Simulation summary

With a collision-limit estimate on CCSD(T)//PBE0-D3(BJ), we obtain for the gas-phase reaction As(SMe)3 → As(SMe)2 + SMe (remark: not checked against measurements) a log10 of an upper bound on the high-pressure rate constant in s⁻¹ at 200 °C of -7.0, a log10 of an upper bound on the high-pressure rate constant in s⁻¹ at 300 °C of -2.5 and a log10 of an upper bound on the high-pressure rate constant in s⁻¹ at 400 °C of 0.7. Calculations on (111) cleavage through a layer of substitutional In on Si sites in elemental silicon [Fd-3m] (1.95 In atoms/nm² (1 per 4 primitive surface cells), charge-neutral supercell, cleaved between atomic layers 2.36 Å apart, In on the relaxed cleavage surface) with r²SCAN (remark: may depend on the slab's thickness; may be a surface state) yield an energy to raise an electron from the highest filled state to the vacuum level at the face with In of 4.27 eV. Calculations on diffusion of the Cu self-interstitial in bulk θ-CuAl2 with RPBE+D4 (remark: the same calculation in r2SCAN missed its lab check) yield a migration energy of 0.68 eV. Calculations on BH* dissociation into B* and H* on F-covered Rh(111) (13.9 F atoms nm⁻²) (surface cell area 1.01 nm²) with optB88-vdW//rev-vdW-DF2 (remark: the same calculation in rev-vdW-DF2 missed its lab check on clean surfaces' barriers; an adsorbed state may be short-lived; only an estimate, as no saddle converged) yield a forward barrier E_a,fwd, referenced to the adsorbed reactant of 2.07 eV. With LAK + defect scattering theory, we obtain for a Pd substitutional (Pd_{Mo}) in molybdenum [Im-3m] a residual resistivity per atomic percent in the dilute limit of 7.08 μΩ cm per at.%. Calculations on an O atom (bonded to 2 Ga and 2 Zn; 3.78 Å from the defect) at interstitial H (charge -1; as a hydroxyl; nearest metals Ga at 2.6 Å, In at 2.7 Å, In at 2.8 Å, In at 2.9 Å and Zn at 2.9 Å) in amorphous phase of In-Ga-Zn-O with 1:4:1 cation stoichiometry with HSE06 on r2SCAN geometries (remark: such values missed their lab check; a learned potential made the glass; metals trap two of the electrons, and in HSE06 such forms are almost never as stable as charge +1; includes a lasting rearrangement of the glass) yield a ¹⁷O NMR quadrupolar coupling parameter C_Q of -2.51 MHz. With PBEsol ΔSCF on r2SCAN+rVV10 geometries, we obtain for an O atom (in C6H15O3Si; bonded to C and Si; accepting an H bond from O) of reacted Si(OEt)4 (split into C6H15O3Si (on O) and C2H5O (on Si)) on dehydrated amorphous SiO2 surface exposing strained silicon atoms and bearing 1.4 free OH groups per square nanometer (surface concentration Γ = 0.69 nm⁻²) (remark: not checked against measurements; one small patch, and a learned potential made the glass; the surface is metastable, as it has a lower form; other products may be lower) an O 1s core-level shift relative to O bonded to C and Si in gas-phase TEOS of 0.58 eV. Calculations on an O atom (bonded to 1 Ga and 2 Zn; 3.24 Å from the defect) at an O vacancy (charge 0; the missing O was bonded to 1 Ga and 2 Zn; nearest metals Zn at 1.4 Å, Ga at 1.5 Å, Zn at 2.2 Å, Ga at 3.2 Å and Ga at 3.5 Å) in amorphous gallium-zinc oxide (1:2 Ga:Zn) with LAK on r2SCAN geometries (remark: such values missed their lab check; a learned potential made the glass) yield a ¹⁷O NMR quadrupolar coupling parameter C_Q of 4.24 MHz. Calculations on cyclo[CH2CH2CH2CH2CH2] on the Si termination of PtSi(011) (axis setting b < a < c) with optB88-vdW//rev-vdW-DF2 (remark: the same calculation in rev-vdW-DF2 missed its lab check on binding energies) yield a harmonic Gibbs free energy of adsorption at 10 Pa and 200 °C of 0.62 eV, a harmonic Gibbs free energy of adsorption at 10 Pa and 300 °C of 0.84 eV and a harmonic Gibbs free energy of adsorption at 10 Pa and 400 °C of 1.07 eV. With B2GP-PLYP-D3(BJ)//ωB97X-D3(BJ), we obtain for the gas-phase ion-pair formation e⁻ + SnCl4(PMe3) → SnCl4⁻ + PMe3⁺ + e⁻ (remark: not checked against measurements) a thermochemical threshold at 0 K of 6.23 eV. Calculations on substitutional F at the O site in low-density amorphous InGaZnO4 (ρ = 5.53 g/cm³) (on O site, pre-defect bond distances to Zn/In/In = 1.96/2.05/2.07 Å) with r²SCAN (remark: a learned potential made the glass; not checked against measurements; one site in one model; the ion has left its site, so it's more like an interstitial near a neutral vacancy) yield an E_c − ε(1+/1-) of -0.42 eV. With RPBE//rev-vdW-DF2, we obtain for the reaction CH3CNCH3* + O* → CH3NCCH2* + OH* on Ru(10-11) (remark: not checked against measurements) a ΔE_r (each adsorbed species calculated separately) of 0.47 eV.